| compound | symmetry | case | theory | remark | result |
|---|---|---|---|---|---|
| ordered CdScAl₀.₅Ga₀.₅O₄ | No. 6 | - | DFT-PBE | doubtful: it includes the strain energy of another functional's geometry | formation energy per atom -2.34 eV/atom |
| LiAu2Sb2 | I4/mmm | - | DFT-PBE | - | crystal density 8.328 g cm⁻³; nearest-neighbor distance averaged over all atoms 2.952 Å; unit-cell parameter a 4.625 Å; unit-cell edge length c 12.01 Å; mean distance between the Sb site and its first-shell neighbors 2.799 Å |
| Ag2Cu3NiSn2 | Pm | -4.5% uniaxial strain along [010], other dimensions held | DFT-PBE | - | calculated VBM–CBM gap 0.00 eV |
| Nb₂VGeSi₅ | No. 107 | at 6 GPa | PET-OMat-S (machine-learned potential) | - | mean atomic volume 14.0 A^3/atom |